{"compound": "Heusler Co2FeSi", "system": "substitutional Ge on the Si site (Ge_Si), 1-in-8 replacement", "method": "optPBE-vdW", "DOS within ~0.4 eV of E_F [states/eV per atom]": 1.154, "near-E_F spin polarization [%]": -67.25, "total magnetic moment per cell [μB]": 43.02, "maximum site-projected spin moment [μB]": 2.755}